Relaxed structures from a DFT study of V on Si's site at the C core of the 30° Shockley partial in SiC (F-43m)

They can include metastable forms and reference structures, such as a clean host or a free molecule. Learned potentials proposed many of the starting structures, and made any amorphous part.

The defect in the dipole's cell (C288Si287V, net moment 1 μB), relaxed in r2SCAN:
576
Lattice="16.4965 -15.1155 0.7512 15.6266 15.1155 -0.6638 0 0 12.3218" pbc="T T T"
C 9.616 7.235 -0.275
Si 20.342 5.347 -0.167
C 20.323 7.226 -0.172
Si 11.409 7.857 -0.19
Si 22.092 7.861 -0.228
C 11.426 9.75 -0.169
C 16.857 2.197 -0.053
Si 13.281 2.824 -0.086
Si 18.62 2.831 -0.079
C 13.228 4.71 -0.141
C 18.574 4.714 -0.124
Si 15.008 5.337 -0.121
C 14.989 7.224 -0.132
Si 16.769 7.85 -0.128
C 16.772 9.736 -0.104
Si 13.221 10.372 -0.108
Si 18.548 10.361 -0.123
C 18.567 12.245 -0.071
Si 16.938 0.311 0.033
C 13.268 12.262 -0.038
Si 15.067 12.898 -0.019
C 9.981 -0.372 0.133
Si 11.672 0.298 0.051
C 13.502 -2.836 0.17
Si 9.992 -2.257 0.237
Si 20.633 -2.188 0.179
C 22.52 -5.333 0.315
C 24.321 -2.761 0.332
Si 8.252 -4.813 0.368
Si 24.315 -4.682 0.385
C 8.273 -2.991 0.363
C 6.463 -5.391 0.453
Si 4.703 -2.238 0.552
Si 26.149 -2.174 0.652
C 4.729 -0.348 0.665
Si 3.043 0.315 0.744
C 31.681 -0.322 0.842
Si 29.927 0.317 0.895
C 3.216 2.207 0.913
C 26.303 -0.285 0.953
Si 5.035 2.819 0.957
C 5.097 4.711 1.046
Si 26.522 2.895 1.135
C 26.544 4.766 1.168
Si 6.91 5.307 1.177
Si 8.711 7.871 1.237
C 7.374 -0.498 1.272
C 24.751 2.348 1.256
C 10.532 4.696 1.329
Si 22.995 5.388 1.286
C 22.984 7.256 1.295
C 8.864 2.091 1.414
Si 10.591 2.799 1.409
Si 21.273 2.846 1.401
C 15.907 4.711 1.428
C 21.237 4.729 1.365
Si 12.318 5.333 1.382
Si 17.68 5.339 1.417
C 12.307 7.225 1.364
C 17.659 7.223 1.407
Si 19.434 7.85 1.379
Si 14.095 7.851 1.405
C 14.107 9.741 1.431
C 19.431 9.73 1.399
Si 15.893 10.369 1.447
C 23.088 -0.31 1.49
C 14.187 2.195 1.479
C 19.517 2.205 1.466
Si 15.957 2.825 1.476
C 15.932 12.259 1.508
Si 17.718 12.893 1.497
C 12.529 -0.327 1.628
C 17.846 -0.318 1.585
Si 9.026 0.244 1.613
Si 14.284 0.309 1.589
Si 19.601 0.32 1.551
Si 24.727 0.529 1.591
C 14.398 -12.902 1.691
Si 16.181 -12.273 1.669
C 16.229 -10.382 1.728
Si 18.016 -9.755 1.737
Si 16.22 -4.719 1.739
C 16.173 -2.834 1.69
Si 12.611 -2.211 1.712
Si 17.943 -2.203 1.685
Si 12.69 -9.736 1.778
C 12.69 -7.856 1.797
C 18.031 -7.864 1.762
Si 14.464 -7.231 1.765
Si 19.819 -7.239 1.795
C 14.446 -5.347 1.754
C 19.811 -5.347 1.779
Si 10.889 -4.737 1.82
Si 21.598 -4.713 1.826
C 10.857 -2.856 1.788
C 21.557 -2.823 1.763
Si 7.359 -2.303 1.846
Si 23.334 -2.159 1.784
C 23.417 -7.89 1.912
Si 9.135 -7.247 1.897
C 9.124 -5.378 1.91
C 25.22 -5.332 1.962
Si 5.577 -4.765 2.01
C 5.591 -2.894 2.039
Si 27.026 -4.727 2.11
Si 5.798 0.271 2.113
C 27.066 -2.834 2.187
Si 28.883 -2.216 2.261
C 2.185 -0.328 2.277
Si 0.439 0.315 2.326
C 29.029 -0.322 2.414
Si 27.296 0.324 2.503
C 5.996 2.153 2.484
C 27.376 2.225 2.645
Si 25.66 5.386 2.731
Si 7.838 2.735 2.793
Si 23.89 2.948 2.825
C 7.819 4.657 2.76
C 23.877 4.8 2.815
Si 9.611 5.317 2.838
C 9.61 7.226 2.806
C 22.164 2.225 2.941
C 13.225 4.707 2.941
Si 20.344 5.349 2.913
C 14.99 7.224 2.948
C 20.325 7.23 2.908
Si 11.405 7.853 2.89
Si 22.095 7.867 2.852
C 11.421 9.75 2.912
Si 22.224 0.332 3.041
C 11.508 2.181 2.988
C 16.86 2.198 3.027
Si 13.28 2.819 3.002
Si 18.622 2.831 3.001
C 18.576 4.715 2.956
Si 15.006 5.336 2.96
Si 16.771 7.852 2.952
C 16.778 9.74 2.976
Si 13.216 10.371 2.974
Si 18.559 10.367 2.957
C 13.259 12.263 3.045
C 18.601 12.258 3.007
C 15.194 -0.321 3.133
C 20.487 -0.31 3.119
Si 11.595 0.298 3.149
Si 16.947 0.312 3.112
Si 15.056 12.897 3.063
C 17.052 -12.905 3.2
Si 18.847 -12.276 3.21
C 18.854 -2.832 3.249
Si 15.273 -2.206 3.22
C 9.807 -0.364 3.245
Si 13.526 -12.265 3.251
C 13.566 -10.375 3.302
C 18.904 -10.384 3.278
Si 20.701 -9.764 3.33
Si 15.345 -9.749 3.278
C 15.354 -7.86 3.301
C 20.721 -7.866 3.349
Si 17.135 -7.234 3.299
C 11.786 -5.358 3.345
C 17.12 -5.346 3.287
Si 13.553 -4.723 3.296
Si 18.901 -4.719 3.302
C 13.512 -2.841 3.251
Si 9.95 -2.23 3.329
Si 20.629 -2.194 3.264
C 10.032 -7.865 3.41
Si 11.802 -7.235 3.351
Si 22.517 -7.242 3.425
C 22.522 -5.332 3.394
C 24.331 -2.751 3.409
C 6.456 -5.375 3.535
Si 8.218 -4.736 3.455
Si 24.318 -4.679 3.464
C 8.181 -2.82 3.457
Si 4.768 -2.243 3.624
Si 26.179 -2.186 3.729
C 4.947 -0.348 3.714
Si 3.145 0.303 3.804
C 31.652 -0.323 3.928
C 26.419 -0.318 4.045
Si 29.904 0.318 3.986
Si 24.773 0.528 3.956
C 3.26 2.198 3.98
Si 5.075 2.811 4.035
C 5.105 4.709 4.121
Si 26.536 2.903 4.221
C 26.55 4.771 4.25
C 24.78 2.342 4.342
Si 6.908 5.316 4.257
Si 8.709 7.872 4.317
C 8.758 2.122 4.439
C 10.52 4.69 4.412
C 21.235 4.729 4.445
Si 22.993 5.391 4.373
C 12.304 7.221 4.444
C 22.983 7.257 4.376
C 19.514 2.205 4.546
Si 10.559 2.793 4.481
Si 21.269 2.847 4.484
C 15.907 4.71 4.508
Si 12.313 5.328 4.463
Si 17.68 5.339 4.497
C 17.659 7.222 4.488
Si 14.093 7.849 4.485
Si 19.433 7.849 4.46
C 14.107 9.74 4.51
C 19.429 9.728 4.483
Si 15.893 10.368 4.525
C 23.197 -0.273 4.596
Si 19.59 0.32 4.641
C 14.192 2.194 4.56
Si 15.959 2.825 4.557
C 15.935 12.259 4.582
Si 17.722 12.895 4.567
Si 16.175 -12.27 4.75
C 12.539 -0.33 4.681
C 17.839 -0.318 4.67
Si 14.289 0.308 4.652
C 14.39 -12.902 4.772
C 16.227 -10.38 4.808
Si 18.014 -9.751 4.818
C 18.031 -7.86 4.842
Si 14.465 -7.23 4.847
C 14.446 -5.346 4.838
Si 16.219 -4.719 4.821
C 10.86 -2.863 4.849
C 16.172 -2.834 4.774
C 21.574 -2.809 4.842
Si 12.613 -2.214 4.782
Si 17.941 -2.203 4.767
Si 8.934 0.257 4.838
Si 12.692 -9.733 4.86
C 12.691 -7.853 4.881
Si 19.82 -7.235 4.876
C 19.814 -5.342 4.859
Si 10.89 -4.74 4.889
Si 21.604 -4.705 4.906
Si 23.363 -2.141 4.871
C 23.417 -7.888 4.991
Si 9.136 -7.249 4.959
C 9.126 -5.383 4.958
C 25.219 -5.331 5.043
Si 5.573 -4.769 5.101
Si 7.337 -2.297 5.106
Si 27.024 -4.728 5.196
C 5.577 -2.901 5.151
C 27.06 -2.835 5.28
Si 28.876 -2.211 5.35
C 2.199 -0.324 5.318
Si 0.447 0.315 5.38
Si 5.721 0.291 5.366
C 29.003 -0.316 5.517
Si 27.248 0.336 5.603
C 5.954 2.179 5.595
C 7.34 -0.49 5.687
C 27.375 2.23 5.73
C 7.807 4.674 5.842
Si 25.656 5.389 5.811
Si 7.796 2.761 5.877
Si 23.896 2.907 5.894
C 23.881 4.779 5.89
Si 9.605 5.322 5.92
C 9.608 7.229 5.886
Si 22.093 7.86 5.933
C 22.161 2.226 6.016
C 13.226 4.71 6.02
C 18.575 4.714 6.037
Si 15.006 5.337 6.04
Si 20.343 5.347 5.994
C 14.988 7.223 6.029
C 20.323 7.225 5.988
Si 16.768 7.85 6.032
Si 11.405 7.853 5.971
C 11.424 9.747 5.992
Si 18.549 10.361 6.037
Si 22.259 0.344 6.103
C 11.503 2.185 6.056
C 16.859 2.197 6.11
Si 13.277 2.825 6.076
Si 18.621 2.83 6.083
C 16.772 9.736 6.057
Si 13.22 10.37 6.053
C 18.568 12.246 6.089
C 13.267 12.261 6.122
Si 15.066 12.897 6.141
C 15.178 -0.32 6.218
C 20.504 -0.304 6.182
Si 11.67 0.3 6.213
Si 16.939 0.311 6.195
C 17.059 -12.904 6.27
Si 13.523 -12.266 6.334
Si 18.857 -12.275 6.279
C 13.502 -2.836 6.334
C 18.858 -2.83 6.327
Si 15.267 -2.205 6.302
Si 20.633 -2.188 6.339
C 9.976 -0.361 6.294
C 13.566 -10.376 6.383
C 18.905 -10.384 6.351
Si 20.702 -9.766 6.406
Si 15.344 -9.748 6.359
C 15.355 -7.86 6.381
C 20.721 -7.868 6.428
Si 11.798 -7.231 6.433
Si 17.135 -7.233 6.379
C 11.777 -5.35 6.429
C 17.122 -5.346 6.367
Si 13.548 -4.72 6.379
Si 18.903 -4.717 6.382
Si 9.989 -2.251 6.4
C 10.023 -7.852 6.492
Si 22.515 -7.24 6.504
C 22.519 -5.332 6.475
Si 8.253 -4.815 6.53
Si 24.315 -4.682 6.546
C 8.273 -2.994 6.527
C 24.321 -2.76 6.493
C 6.464 -5.392 6.614
Si 4.705 -2.234 6.708
Si 26.149 -2.174 6.812
C 4.732 -0.337 6.816
Si 3.044 0.318 6.9
C 31.68 -0.322 7.001
C 26.303 -0.286 7.114
Si 29.926 0.317 7.054
C 3.229 2.211 7.066
Si 5.05 2.822 7.123
C 5.095 4.716 7.209
Si 26.522 2.895 7.296
C 26.544 4.766 7.329
Si 6.901 5.325 7.339
C 7.366 -0.5 7.425
C 24.751 2.348 7.417
Si 22.995 5.389 7.447
Si 8.708 7.874 7.399
C 8.781 2.151 7.486
C 10.526 4.703 7.489
C 21.237 4.729 7.526
Si 12.316 5.334 7.543
C 12.305 7.225 7.525
C 22.984 7.257 7.456
Si 19.434 7.85 7.539
C 14.186 2.195 7.638
C 19.518 2.205 7.627
Si 10.566 2.812 7.553
Si 15.956 2.825 7.637
Si 21.273 2.846 7.562
C 15.907 4.711 7.588
Si 17.68 5.339 7.577
C 17.66 7.223 7.568
Si 14.094 7.851 7.566
C 14.106 9.741 7.592
C 19.431 9.73 7.559
Si 15.892 10.368 7.608
C 17.847 -0.318 7.747
C 23.088 -0.309 7.651
Si 8.995 0.277 7.744
Si 14.282 0.31 7.75
Si 19.602 0.32 7.713
C 15.932 12.259 7.668
Si 17.718 12.893 7.655
C 14.396 -12.902 7.849
Si 16.178 -12.272 7.826
Si 17.944 -2.203 7.846
C 12.526 -0.323 7.791
Si 24.727 0.529 7.752
C 16.228 -10.381 7.887
Si 18.014 -9.753 7.896
Si 12.69 -9.736 7.939
C 18.03 -7.862 7.921
Si 14.465 -7.231 7.926
C 14.447 -5.347 7.916
C 19.81 -5.345 7.939
Si 16.221 -4.719 7.9
C 16.174 -2.834 7.852
C 21.557 -2.821 7.923
Si 12.61 -2.208 7.875
Si 23.334 -2.158 7.945
C 12.691 -7.856 7.959
Si 19.818 -7.237 7.955
Si 10.887 -4.731 7.983
Si 21.597 -4.71 7.986
C 10.854 -2.846 7.953
Si 7.357 -2.301 8.005
C 23.413 -7.881 8.072
Si 9.136 -7.246 8.059
C 9.124 -5.377 8.073
C 25.22 -5.33 8.123
Si 5.576 -4.764 8.169
C 5.589 -2.893 8.197
Si 27.026 -4.726 8.271
C 27.066 -2.833 8.347
Si 5.791 0.274 8.272
Si 28.883 -2.216 8.422
C 2.183 -0.328 8.432
Si 0.436 0.315 8.483
C 29.029 -0.322 8.574
Si 27.296 0.324 8.663
C 5.974 2.155 8.655
C 27.377 2.225 8.805
Si 7.796 2.763 8.936
C 7.809 4.675 8.913
Si 25.661 5.387 8.892
Si 23.891 2.949 8.986
C 23.877 4.801 8.976
Si 9.607 5.324 8.999
C 9.608 7.23 8.967
Si 22.095 7.869 9.013
C 11.491 2.189 9.135
C 22.165 2.225 9.102
C 13.225 4.709 9.1
C 18.576 4.716 9.117
Si 15.007 5.337 9.12
Si 20.345 5.35 9.074
C 14.99 7.224 9.109
C 20.325 7.231 9.068
Si 11.405 7.855 9.052
Si 16.771 7.852 9.113
C 16.778 9.74 9.137
C 11.421 9.751 9.073
Si 13.217 10.372 9.135
Si 18.558 10.366 9.117
Si 22.225 0.332 9.202
C 16.86 2.198 9.187
Si 13.274 2.822 9.156
Si 18.622 2.832 9.161
C 13.259 12.263 9.206
C 18.598 12.256 9.167
Si 15.056 12.897 9.224
C 15.194 -0.321 9.293
C 20.487 -0.31 9.28
Si 11.586 0.309 9.306
Si 16.947 0.312 9.273
C 17.046 -12.904 9.353
Si 13.526 -12.266 9.411
Si 18.838 -12.273 9.359
C 18.899 -10.382 9.435
Si 15.345 -9.749 9.439
C 17.121 -5.347 9.448
C 13.512 -2.84 9.411
C 18.855 -2.832 9.41
Si 15.273 -2.206 9.38
Si 20.63 -2.194 9.425
C 9.783 -0.325 9.398
C 13.566 -10.376 9.463
Si 20.696 -9.76 9.489
C 15.354 -7.861 9.461
C 20.719 -7.863 9.509
Si 11.802 -7.235 9.511
Si 17.135 -7.234 9.46
C 11.786 -5.357 9.505
Si 13.553 -4.723 9.457
Si 18.902 -4.719 9.463
Si 9.941 -2.211 9.488
C 10.032 -7.864 9.571
Si 22.513 -7.233 9.584
C 22.52 -5.326 9.554
Si 8.217 -4.732 9.617
Si 24.318 -4.677 9.625
C 8.178 -2.811 9.619
C 24.331 -2.749 9.57
C 6.456 -5.372 9.696
Si 4.763 -2.247 9.782
Si 26.179 -2.185 9.89
C 4.936 -0.358 9.867
Si 3.135 0.303 9.96
C 31.653 -0.323 10.088
Si 29.904 0.318 10.146
Si 24.774 0.528 10.117
C 3.227 2.198 10.126
C 26.419 -0.317 10.206
Si 5.031 2.807 10.183
C 5.096 4.709 10.278
Si 26.537 2.902 10.382
C 26.55 4.771 10.411
Si 6.899 5.326 10.409
C 24.781 2.342 10.503
Si 22.993 5.392 10.534
C 22.983 7.258 10.536
Si 8.708 7.874 10.479
C 8.769 2.161 10.557
Si 10.572 2.812 10.644
Si 21.269 2.847 10.645
C 10.528 4.702 10.569
C 21.235 4.73 10.606
Si 12.319 5.334 10.623
C 12.307 7.225 10.605
C 17.659 7.223 10.648
Si 19.433 7.849 10.621
Si 14.095 7.851 10.645
C 19.429 9.729 10.644
C 14.188 2.195 10.715
C 19.514 2.206 10.707
Si 15.957 2.825 10.715
C 15.907 4.711 10.668
Si 17.681 5.339 10.657
C 14.108 9.741 10.671
Si 15.894 10.369 10.686
C 15.935 12.259 10.743
Si 17.721 12.894 10.728
C 12.534 -0.327 10.835
C 17.839 -0.318 10.831
C 23.198 -0.273 10.757
Si 14.286 0.309 10.81
Si 19.59 0.32 10.802
C 14.39 -12.902 10.932
Si 16.174 -12.271 10.909
C 16.172 -2.834 10.934
Si 12.611 -2.212 10.939
Si 17.941 -2.203 10.928
C 16.226 -10.38 10.969
Si 18.013 -9.751 10.978
Si 12.693 -9.734 11.021
C 12.692 -7.854 11.041
C 18.031 -7.861 11.003
Si 14.466 -7.23 11.008
Si 19.82 -7.235 11.037
C 14.446 -5.346 10.998
C 19.815 -5.341 11.02
Si 10.889 -4.737 11.047
Si 16.22 -4.719 10.982
C 10.857 -2.858 11.003
C 21.574 -2.809 11.004
Si 23.364 -2.14 11.033
Si 8.929 0.27 11.025
C 23.411 -7.877 11.146
Si 9.136 -7.248 11.119
C 9.125 -5.381 11.118
Si 21.604 -4.704 11.068
C 25.219 -5.329 11.204
Si 5.574 -4.766 11.263
C 5.577 -2.897 11.312
Si 7.335 -2.288 11.269
Si 27.024 -4.727 11.357
C 27.06 -2.834 11.441
Si 28.877 -2.21 11.511
C 2.199 -0.325 11.48
Si 0.446 0.314 11.542
Si 5.687 0.28 11.518
C 29.005 -0.315 11.678
C 5.832 2.146 11.723
Si 27.249 0.336 11.764
C 7.33 -0.469 11.865
C 27.376 2.23 11.892
C 7.822 4.711 11.97
Si 25.656 5.389 11.972
V 7.754 2.703 12.093
Si 23.896 2.907 12.054
C 23.881 4.779 12.051
Si 9.616 5.326 12.08
C 11.51 2.184 12.216
C 22.161 2.226 12.177
C 20.504 -0.304 12.344
Si 22.258 0.344 12.265
C 17.054 -12.905 12.432
Si 18.849 -12.278 12.44
C 15.177 -0.32 12.376
Si 13.525 -12.266 12.496
C 13.566 -10.376 12.545
C 18.904 -10.386 12.513
Si 15.345 -9.749 12.521
C 15.355 -7.861 12.542
Si 17.136 -7.234 12.541
C 17.122 -5.346 12.529
Si 13.548 -4.72 12.538
Si 18.903 -4.718 12.543
C 18.858 -2.83 12.489
Si 15.266 -2.205 12.461
Si 20.701 -9.768 12.565
C 20.721 -7.869 12.589
Si 11.798 -7.231 12.592
C 11.777 -5.351 12.586
C 10.023 -7.852 12.652
Si 22.515 -7.242 12.664
